* NH2NH on the (111) surface of rhodium precovered with 4.0 chlorine atoms per nm², 1.01 nm² cell: rev-vdW-DF2 nearest surface Rh distance from adsorbate N 2.07 Å, intramolecular N–H bond length of the adsorbed species 1.03 Å, N-N bond length of the adsorbed species 1.44 Å